DFT results

Q: What does r2SCAN give for HfNbMn2 (P4/mmm)?
A: The electronic density of states near the Fermi level (within about 0.2 eV) is 0.598 states/eV per atom, the average vF is 4.531 10⁵ m/s, the spin polarization around the Fermi energy is -53.18 % and the highest spin moment of any atom is 0.600 μ_B.

Q: What does r2SCAN+D3(BJ) give for Ba3MgO (Pm-3m)?
A: The electronic density of states near the Fermi level (within about 0.2 eV) is 0.897 states/eV per atom.

Q: What does LDA give for YTaB4 (P6/mmm)?
A: The electronic density of states near the Fermi level (within about 0.2 eV) is 0.143 states/eV per atom.

Task: estimate the HSEsol result for Rh2CuGe (Fm-3m).
Answer: electronic density of states near the Fermi level (within about 0.2 eV) 0.260 states/eV per atom and average vF 8.109 10⁵ m/s

Q: What does HSE06 give for VSi4C5 (P3m1)?
A: The electronic density of states near the Fermi level (within about 0.2 eV) is 0.052 states/eV per atom, the spin polarization around the Fermi energy is 99.82 % and the highest spin moment of any atom is 0.867 μ_B.

Q: What does r2SCAN give for TaNbMo4 (P-3m1)?
A: The electronic density of states near the Fermi level (within about 0.2 eV) is 0.456 states/eV per atom.

Q: What does r2SCAN give for EuLaZn3In (P3m1)?
A: The electronic density of states near the Fermi level (within about 0.2 eV) is 1.056 states/eV per atom, the spin polarization around the Fermi energy is 32.40 %, the Voigt–Reuss–Hill shear modulus is 25.43 GPa, the polycrystalline Young's modulus (Hill) is 64.20 GPa, the C11 is 99.98 GPa and the C12 is 27.06 GPa.

Task: estimate the PBEsol result for CaCuF6 (R-3) (ε_biax = +1.6% in the (0001) plane) (remark: doubtful: the average over energy may be far from the value at the Fermi level itself, and can even change the other way).
Answer: electronic density of states near the Fermi level (within about 0.2 eV) 0.666 states/eV per atom

Task: estimate the HSE06 result for Ti6Sn2O (Fm-3m).
Answer: electronic density of states near the Fermi level (within about 0.2 eV) 1.041 states/eV per atom

Q: What does PBEsol give for Al2ScZn (F-43m) (fixed Mg2ScZn cell) (remark: doubtful)?
A: The electronic density of states near the Fermi level (within about 0.2 eV) is 0.761 states/eV per atom and the average vF is 5.753 10⁵ m/s.

Task: estimate the MS2 result for WRuIr2 (P4/mmm) (fixed WRuNi2 cell).
Answer: electronic density of states near the Fermi level (within about 0.2 eV) 0.419 states/eV per atom and average vF 6.250 10⁵ m/s

Q: What does PBEsol give for Mg3Y4Al (P4/mmm)?
A: The electronic density of states near the Fermi level (within about 0.2 eV) is 0.959 states/eV per atom, the Voigt–Reuss–Hill shear modulus is 26.74 GPa, the polycrystalline Young's modulus (Hill) is 67.82 GPa, the C11 is 65.87 GPa, the C12 is 37.02 GPa and the C13 is 43.09 GPa.

Q: What does PBEsol give for Nb3Mo3IrAl (R3) (remark: doubtful: the average over energy may be far from the value at the Fermi level itself, and can even change the other way)?
A: The electronic density of states near the Fermi level (within about 0.2 eV) is 1.146 states/eV per atom.

Task: estimate the MS-PBEl result for W3Te (Pm-3n).
Answer: electronic density of states near the Fermi level (within about 0.2 eV) 0.633 states/eV per atom

Q: What does r2SCAN give for Au2In (Cmc2_1)?
A: The electronic density of states near the Fermi level (within about 0.2 eV) is 0.252 states/eV per atom, the Drude plasma energy ħω_p averaged over directions is 6.816 eV and the direction-averaged ρλ is 12.93 10⁻¹⁶ Ω m².

Q: What does r2SCAN give for WRu (R3) (fixed WMo cell)?
A: The electronic density of states near the Fermi level (within about 0.2 eV) is 0.920 states/eV per atom.

Q: What does HSE06 give for Lu3Sb2S (P-3m1)?
A: The electronic density of states near the Fermi level (within about 0.2 eV) is 0.237 states/eV per atom.

Q: What does GAM give for NiAl (Imma) (remark: doubtful: it relaxed to a cell whose proportions differ from the given one's by over 8%)?
A: The electronic density of states near the Fermi level (within about 0.2 eV) is 0.252 states/eV per atom and the average vF is 6.502 10⁵ m/s.

Task: estimate the PBEsol result for SrMg2Y (Fm-3m).
Answer: electronic density of states near the Fermi level (within about 0.2 eV) 1.083 states/eV per atom, average vF 3.125 10⁵ m/s, Voigt–Reuss–Hill shear modulus 16.10 GPa, polycrystalline Young's modulus (Hill) 41.12 GPa, C11 39.93 GPa and C12 26.17 GPa

Task: estimate the r2SCAN result for Al3AsSb2 (P-3m1).
Answer: electronic density of states near the Fermi level (within about 0.2 eV) 0.377 states/eV per atom

Q: What does SOGGA give for WMoRh2 (P4/mmm)?
A: The electronic density of states near the Fermi level (within about 0.2 eV) is 0.468 states/eV per atom and the average vF is 7.230 10⁵ m/s.

Q: What does optB88-vdW give for BaRh3B2 (P6/mmm)?
A: The electronic density of states near the Fermi level (within about 0.2 eV) is 0.322 states/eV per atom.

Task: estimate the mTASK result for ZrAuIn (P63/mmc).
Answer: electronic density of states near the Fermi level (within about 0.2 eV) 0.277 states/eV per atom

Task: estimate the WC result for SrCuIrGe2 (I-4m2).
Answer: electronic density of states near the Fermi level (within about 0.2 eV) 0.519 states/eV per atom

Task: estimate the r2SCAN result for Mo5Ru3 (Cmmm).
Answer: electronic density of states near the Fermi level (within about 0.2 eV) 0.987 states/eV per atom

Task: estimate the AM05 result for Y2IrSi (Amm2) (-1% uniaxial deformation along [001]).
Answer: electronic density of states near the Fermi level (within about 0.2 eV) 0.714 states/eV per atom and average vF 3.093 10⁵ m/s

Q: What does LAK give for Pt2Pd3 (I4/mmm) (ε_biax = +1% in the (110) plane)?
A: The electronic density of states near the Fermi level (within about 0.2 eV) is 1.810 states/eV per atom.

Q: What does BEEF-vdW give for Sc4AuCu3 (P4/mmm) (fixed Sc4AuZn3 cell)?
A: The electronic density of states near the Fermi level (within about 0.2 eV) is 0.762 states/eV per atom.

Task: estimate the HSE06 result for MgNiP (P-6m2).
Answer: electronic density of states near the Fermi level (within about 0.2 eV) 0.280 states/eV per atom and average vF 9.668 10⁵ m/s

Task: estimate the TASK result for HfRh2Pt (P4/mmm).
Answer: electronic density of states near the Fermi level (within about 0.2 eV) 0.630 states/eV per atom and average vF 5.025 10⁵ m/s

Q: What does OFR2 give for TiRuPt (P6_3/mmc)?
A: The electronic density of states near the Fermi level (within about 0.2 eV) is 0.621 states/eV per atom.

Q: What does SCAN+rVV10 give for anti-ThCr2Si2-type Gd2BiO2?
A: The electronic density of states near the Fermi level (within about 0.2 eV) is 0.120 states/eV per atom, the spin polarization around the Fermi energy is -2.55 % and the highest spin moment of any atom is 6.840 μ_B.